Ti6O (10-10) contact on ZnWO4 (010); r2SCAN+rVV10 with HSE06 band edges (remark: this method failed a lab check: a barrier's change between two metals on one substrate); electron barrier 0.341 eV; hole barrier 4.01 eV
Fm-3m Pt(111) on P3121 GaPO4(10-10), fit 3; r2SCAN+rVV10 with HSE06 band edges (remark: this method failed a lab check: a barrier's change between two metals on one substrate); electron barrier 1.95 eV; hole barrier 4.77 eV
NiSi2 (111) contact on AlF3 (0001), coincidence cell 2; r2SCAN+rVV10 with HSE06 band edges (remark: this method failed a lab check: a barrier's change between two metals on one substrate); electron barrier 3.30 eV; hole barrier 7.45 eV
Cr3Si/Si (110); r2SCAN with HSE06 band edges; electron barrier 0.372 eV; hole barrier 0.747 eV
Sb (0001) contact on HfS2 (0001); r2SCAN+rVV10 with HSE06 band edges (remark: this method failed a lab check: a barrier's change between two metals on one substrate); electron barrier 0.254 eV; hole barrier 1.59 eV
Ni/Si (100); r2SCAN with HSE06 band edges; electron barrier 0.534 eV; hole barrier 0.585 eV; vs observed: Ni on Si: Schottky barrier for electrons 0.68 eV (single crystal, n-type, cleaved surface), Schottky barrier for holes 0.51 eV (300 K)
Pm-3m Cu3Au(111) on C2/c CaAl4O7(100); r2SCAN+rVV10 with HSE06 band edges (remark: this method failed a lab check: a barrier's change between two metals on one substrate); electron barrier 2.47 eV; hole barrier 3.41 eV
Gd2BiO2 (101) contact on TaVO5 (100); r2SCAN+rVV10 with HSE06 band edges (remark: this method failed a lab check: a barrier's change between two metals on one substrate; 4f levels left out); electron barrier 0.0767 eV; hole barrier 3.42 eV
W5Si3 (110) contact on AlAsO4 (01-12); r2SCAN+rVV10 with HSE06 band edges (remark: this method failed a lab check: a barrier's change between two metals on one substrate); electron barrier 1.34 eV; hole barrier 4.89 eV
PtSi/GaSb (100); r2SCAN with HSE06 band edges (remark: this method failed a lab check: a barrier's change between two contacts on one III–V crystal; this method failed a lab check: a barrier's change between two nitrides or other such compounds on Si or Ge); electron barrier 0.350 eV; hole barrier 0.188 eV
K (110) deposited on BaF2 (111) (fluorite structure); r2SCAN+rVV10 with HSE06 band edges; electron barrier 1.36 eV
Rh(001) on SrO(110) (rock salt structure); r2SCAN+rVV10 with HSE06 band edges; electron barrier 2.00 eV
Fe (110) deposited on La2SiO5 (−101) (X1 oxyorthosilicate structure); r2SCAN+rVV10 with HSE06 band edges; electron barrier 2.42 eV
Ir(111) on Hf-ended SrHfO3(010) (orthorhombic perovskite structure); r2SCAN+rVV10 with HSE06 band edges; electron barrier 3.07 eV
Cu (111) contact on Mg2Si (111); r2SCAN+rVV10 with HSE06 band edges (remark: this method failed a lab check: a barrier's change between two metals on one substrate); electron barrier -0.0673 eV; hole barrier 0.605 eV
P63/mmc Ta2AlC(0001) on Fm-3m CaS(100); r2SCAN+rVV10 with HSE06 band edges (remark: this method failed a lab check: a barrier's change between two metals on one substrate); electron barrier 0.198 eV; hole barrier 3.20 eV